When gaseous La(NH2)2⁺ (singlet, cation of: diamidolanthanum) is calculated with ωB97X-D3(BJ), the La-N distance (center to ligand) is 2.215 Å and the N-La-N angle is 107 degrees. When the gas-phase reaction AlCl2(OH) → AlCl(OH) + Cl is calculated with a collision-limit estimate on PBE0-D3(BJ) (remark: not checked against measurements), the log10 of an upper bound on the high-pressure rate constant in s⁻¹ (200 °C) is -35.7, the log10 of an upper bound on the high-pressure rate constant in s⁻¹ (300 °C) is -26.5 and the log10 of an upper bound on the high-pressure rate constant in s⁻¹ (400 °C) is -20.1. When the gas-phase reaction Ir(CO)4 → Ir(CO)3 + CO is calculated with CCSD(T)//PBE0-D3(BJ) (remark: not checked against measurements), the bond dissociation enthalpy at 298 K is 116.1 kJ/mol. We ran transition-state theory on HSE06-D3(BJ)//r2SCAN+rVV10 on the reaction Al(CH3)3(g) + H* → Al(CH3)2* + CH4(g) (exchange with a surface group; the two bonds swap partners) at a surface C atom at a step's edge on hydrogen-terminated 4H-SiC (0001) with bilayer-height steps (surface supercell of 2.62 nm²) (remark: not checked against measurements) and found that its log10 of the rate of crossing the barrier in s⁻¹ (from the gas at 1 Torr, per free site, 1100 °C) is -3.8, its log10 of the rate of crossing the barrier in s⁻¹ (from the gas at 1 Torr, per free site, 1350 °C) is -3.0, its log10 of the rate of crossing the barrier in s⁻¹ (from the gas at 1 Torr, per free site, 1600 °C) is -2.4, its log10 of the rate constant of crossing the barrier in s⁻¹ (from the adsorbed state, 1100 °C) is 6.0, its log10 of the rate constant of crossing the barrier in s⁻¹ (from the adsorbed state, 1350 °C) is 7.0 and its log10 of the rate constant of crossing the barrier in s⁻¹ (from the adsorbed state, 1600 °C) is 7.7.